Q: What does HSE give for AuBiO₂ (gold bismuth oxide) (space group P6₃/mmc, no. 194) (remark: doubtful: differences from other cells or methods may come from unequal k-meshes, smearings or other settings)?
A: The calculated bandgap is 1.48 eV.